According to DFT-PBEsol, GeTaCSn [P3m1] (remark: doubtful) has a density of states within about 0.4 eV of the Fermi energy of 0.486 states/eV per atom.

At the PBE+D3(BJ) level, V₂SSe₃ [P-3m1] shows a density of states within about 0.4 eV of the Fermi energy of 0.478 states/eV per atom, a spin polarization near EF of -15.09 %, a VRH shear modulus G of 27.61 GPa, a Hill Young's modulus EH of 69.67 GPa, a C11 of 150.7 GPa and a C12 of 42.37 GPa.

At the DFT-PBEsol level, Ge₃Si₈C [Cm] (uniaxial [100] strain of -3%) shows a density of states within about 0.4 eV of the Fermi energy of 0.096 states/eV per atom, an E_strained − E_unstrained of 3.746 meV/atom and a uniaxial tensile stress (negative in compression) of -2.002 GPa.

At the TPSS level, TiFe₆Si₆ [Cmmm] (remark: doubtful) shows a density of states within about 0.4 eV of the Fermi energy of 0.802 states/eV per atom and a largest local magnetic moment (spin contribution) of 1.427 μ_B.

At the DFT-PBEsol level, Ta₃TiSi₈ [C222] (uniaxial [010] strain of +1.2%) shows a density of states within about 0.4 eV of the Fermi energy of 0.315 states/eV per atom, an E_strained − E_unstrained of 1.891 meV/atom and a uniaxial tensile stress (negative in compression) of 3.770 GPa.

At the WC level, Ge2C [P3m1] (at 2 GPa) shows a density of states within about 0.4 eV of the Fermi energy of 0.148 states/eV per atom.

According to PBE+D3(BJ), Mo₃ReS₈ [Pmm2] ((010) plane strained biaxially by -4.5%) (remark: doubtful: the average over energy may be far from the value at the Fermi level itself, and can even change the other way) has a density of states within about 0.4 eV of the Fermi energy of 0.213 states/eV per atom.

At the LAK level, Ta₅NbN₆ [P-6] (uniaxial [11-20] strain of +2.4%) shows a density of states within about 0.4 eV of the Fermi energy of 0.091 states/eV per atom, an E_strained − E_unstrained of 8.891 meV/atom and a uniaxial tensile stress (negative in compression) of 10.20 GPa.